SevenNet-0 (machine-learned potential) run on Al2Cu2Se3S [#5] finished: volume per atom = 21 Å³/atom